Simulation summary

[PET-MAD-S 1.6+D3(BJ) (machine-learned potential)] MgHg2Cl6 (C2/m, monoclinic): volume per atom = 24.5 Å^3/atom
[DFT (PBEsol)] SnPb4SeTe4 (C2/m, monoclinic), +2% [001] uniaxial strain: volume per atom = 32.1 Å^3/atom